Computed values

| crystal | system | method | remark | isotropic ⁷⁵As hyperfine coupling a [MHz] | axial ⁷⁵As hyperfine coupling b (A∥ = a + 2b) [MHz] |
|---|---|---|---|---|---|
| GaAs (gallium monoarsenide) | substitutional vanadium impurity at the Ga site, charge -1, spin 3/2, about C3v symmetry, nucleus: As with 4 Ga at 2.44 to 2.45 Å, 6.31 Å from the atom with the most spin, mean of 3 alike | HSE06 hybrid DFT | the isotropic part lacks core polarization; in a test radical the isotropic part was over 25% off the all-electron value | 14.2 | 0.92 |